rev-vdW-DF2 predicts that NiCl2* on I-precovered Ni-terminated δ-Ni2Si(100) (cell axes ordered b < a < c, 5.7 I per nm²) (cell cross-section 1.05 nm^2) (remark: it may split as it lands) has a d_min(Ni–Si), adsorbate Ni to surface Si of 2.33 Å, a shortest Ni-Ni bond length at the adsorbate/surface interface of 2.56 Å, a d_min(Cl–Ni), adsorbate Cl to surface Ni of 2.24 Å and an intramolecular Ni–Cl bond length of the adsorbed species of 2.38 Å.